Calculated properties

[PBE0-D3(BJ)/SMD//B3LYP-D4] attack of OH⁻ on Si(CH3)3-OSi(OH)3 (a cluster representing a silylated oxide or low-κ dielectric film) that breaks the Si–O bond in water, 3 further explicit waters, etchant at 1 mol/L, associative path (remark: this method missed its lab check): Gibbs energy barrier at 25 °C (largest rise from the reactants or any minimum reached first) = 90.9 kJ/mol, log10 of the Eyring rate per bond in s⁻¹ (25 °C, 1 mol/L of etchant) = -3.1
[ωB97M-V/SMD//B3LYP-D4] Si-H bond cleavage in Si(GeH3)F2-H (SiGe cluster model) by aqueous HF2⁻, 3 further explicit waters, etchant at 1 mol/L, associative path (remark: this method missed its lab check): Gibbs energy barrier at 25 °C (largest rise from the reactants or any minimum reached first) = 28.7 kJ/mol, log10 of the Eyring rate per bond in s⁻¹ (25 °C, 1 mol/L of etchant) = 7.8, log10 of the second-order Eyring rate constant per bond in L mol⁻¹ s⁻¹ (25 °C, dilute limit) = 8.2
[ωB97M-V/SMD//B3LYP-D4] Si-Si cleavage reaction between F⁻(aq) and the Si(SiH3)2(OH)-SiH3 cluster model of silicon, no further explicit waters, etchant at 1 mol/L, associative path (remark: this method missed its lab check; with so few waters the separated reactants lie too high, so the etchant seems too reactive): Gibbs energy barrier at 25 °C (largest rise from the reactants or any minimum reached first) = 27.8 kJ/mol, log10 of the Eyring rate per bond in s⁻¹ (25 °C, 1 mol/L of etchant) = 7.9
[PBE0-D3(BJ)/SMD//B3LYP-D4] reaction of aqueous HF with SiH2(SiH3)-H (a cluster model of silicon) that breaks the Si-H bond, 3 further explicit waters, etchant at 1 mol/L, direct path with no adduct (remark: this method missed its lab check): Gibbs energy barrier at 25 °C (largest rise from the reactants or any minimum reached first) = 85.9 kJ/mol, log10 of the Eyring rate per bond in s⁻¹ (25 °C, 1 mol/L of etchant) = -2.2
[PBE0-D3(BJ)/SMD//B3LYP-D4] the aqueous cleavage of the Si-N bond of Si(NHSiH3)3-NH2 (a cluster model of silicon nitride) by HCl, 3 further explicit waters, etchant at 1 mol/L, its parts already together, an alternative to the lowest path found, direct path with no adduct (remark: this method missed its lab check; ωB97M-V's Si-N barriers are far below those from measured etch rates): Gibbs energy barrier at 25 °C (largest rise from the reactants or any minimum reached first) = 68.1 kJ/mol
[ωB97M-V/C-PCM//B3LYP-D4] Si–H bond-breaking reaction of the model silicon cluster SiH(SiH3)2-H with OH⁻ in water, 2 further explicit waters, etchant at 1 mol/L, associative path (remark: this method missed its lab check; rough, as its top isn't a saddle): Gibbs energy barrier at 25 °C (largest rise from the reactants or any minimum reached first) = 49.9 kJ/mol, log10 of the Eyring rate per bond in s⁻¹ (25 °C, 1 mol/L of etchant) = 4.1
[DLPNO-CCSD(T)/CBS//B3LYP-D4 plus ωB97M-V/SMD solvation] wet-etch step in which aqueous OH⁻ breaks the Si-N bond of the SiCN cluster model Si(OH)3-NHCH3, 3 further explicit waters, etchant at 1 mol/L, an alternative to the lowest path found, associative path (remark: this method missed its lab check; ωB97M-V's Si-N barriers are far below those from measured etch rates): Gibbs energy barrier at 25 °C (largest rise from the reactants or any minimum reached first) = 56.9 kJ/mol
[ωB97M-V/SMD//B3LYP-D4] the aqueous oxidation of the Si-H bond of Si(GeH3)(SiH3)(OH)-H (a cluster model of SiGe) by H2O2, 3 further explicit waters, etchant at 1 mol/L, an alternative to the lowest path found, multistep oxidation (remark: this method missed its lab check): Gibbs energy barrier at 25 °C (largest rise from the reactants or any minimum reached first) = 129.6 kJ/mol
[PBE0-D3(BJ)/SMD//B3LYP-D4] neutral Ge–Si bond hydrolysis in GeH(SiH3)2–SiH3 (SiGe cluster model) in water, 3 further explicit waters, in pure water, an alternative to the lowest path found, direct path with no adduct (remark: this method missed its lab check; rough, as a constrained structure stands in for a saddle; ωB97M-V's barriers for Ge and SiGe are far above those from measured etch rates): Gibbs energy barrier at 25 °C (largest rise from the reactants or any minimum reached first) = 205.3 kJ/mol
[ωB97M-V/C-PCM//B3LYP-D4] F⁻-mediated splitting of GeF3-OGe(OH)3 (GeO2 model cluster) at its Ge–O bond under aqueous conditions, 3 further explicit waters, etchant at 1 mol/L, associative path (remark: this method missed its lab check): Gibbs energy barrier at 25 °C (largest rise from the reactants or any minimum reached first) = 41.3 kJ/mol, log10 of the Eyring rate per bond in s⁻¹ (25 °C, 1 mol/L of etchant) = 5.6
[PBE0-D3(BJ)/SMD//B3LYP-D4] the aqueous oxidation of the Si-H bond of Si(SiH3)3-H (a cluster model of silicon) by HO2⁻, 3 further explicit waters, etchant at 1 mol/L, multistep oxidation (remark: this method missed its lab check): Gibbs energy barrier at 25 °C (largest rise from the reactants or any minimum reached first) = 76.1 kJ/mol, log10 of the Eyring rate per bond in s⁻¹ (25 °C, 1 mol/L of etchant) = -0.5
[r²SCAN-D4/SMD//B3LYP-D4] the aqueous cleavage of the Si-Si bond of Si(SiH3)(OH)2-SiH3 (a cluster model of silicon) by NH3, 3 further explicit waters, etchant at 1 mol/L, an alternative to the lowest path found, associative path (remark: this method missed its lab check): Gibbs energy barrier at 25 °C (largest rise from the reactants or any minimum reached first) = 92.1 kJ/mol